DFT results

When trigonal C₃HfNbTa (P3m1) is calculated with DFT-r2SCAN (remark: doubtful: it includes the strain energy of another functional's geometry), the formation energy is -0.88 eV/atom. We ran PBE+D3(BJ) on LuLaTe6 (Amm2) and found that its formation energy is -0.98 eV/atom.